Within PBE+D3(BJ), the (100) surface of orthorhombic Al5P3As2 (space group Imm2, #44) (3.9 Å film) is found to have an ionisation energy of 5.75 eV.

Within PET-OMAD-S+D3(BJ) (machine-learned potential), a neutral Ta-on-Nb antisite in TaNbP2 (space group Pc) (32-atom cell, from the pure elements) is found to have a formation enthalpy of 0.11 eV.

Within GGA-PBEsol, monoclinic Ta4Nb2N3 (space group C2/m, #12) is found to have an electronic density of states near the Fermi level (within about 0.4 eV) of 0.398 states/eV per atom.

Within GGA-PBEsol, the (010) surface of brookite (TiO2) (9.2 Å film) is found to have a theoretical smallest direct gap of 2.593 eV. When bulk TiO2 (brookite, Pbca) is measured, the band gap is 3.0 eV.

A P dopant on a Se site (site 3 of 3) in trigonal Hf2Se3Te (space group P3m1, #156) (1 in 12) was studied in PBE+D3(BJ), where its electronic density of states near the Fermi level (within about 0.4 eV) equals 0.218 states/eV per atom.

Within LDA, the neutral Zn vacancy in pyrite-type ZnSe2 (space group Pa-3, #205) (24-atom cell, Zn-rich) (remark: doubtful: it includes the strain energy of another functional's geometry) is found to have a formation enthalpy of 1.92 eV.

Within PBEsol+D3(BJ), an ultrathin sheet of rhombohedral Bi2Te3 (space group R-3m, #166) (2 layers) is found to have an ionisation energy of 5.02 eV. In the lab, Bi2Te3 (R-3m) shows an ionisation energy of 5.3 eV (photoemission threshold).

An Al dopant on a Ge site (site 2 of 2) in tetragonal HfZrGe2O8 (space group I-4, #82) (1 in 4) was studied in WC, where its total spin magnetic moment of the cell equals 1 μB and its max. atomic spin moment ms equals 0.127 μB.

The neutral Ge vacancy (site 4 of 5) in monoclinic SiGe5N8 (space group Pm, #6) (28-atom cell, from the pure elements) was studied in AM05 (remark: doubtful: it includes the strain energy of another functional's geometry), where its formation enthalpy equals 9.46 eV.

Neutral Sb on the Pt site in pyrite-type PtSb2 (space group Pa-3, #205) (24-atom cell, Sb-rich) was studied in GGA-PBEsol, where its formation enthalpy equals 1.51 eV.

An ultrathin sheet of monoclinic TaWSe4 (space group Cm, #8) (2 layers) was studied in GGA-PBE, where its theoretical band gap Eg equals 0.00 eV.

The (11-20) surface of rhombohedral ScAlN2 (space group R3m, #160) (6.6 Å film) was studied in r²SCAN, where its electron affinity equals 2.05 eV.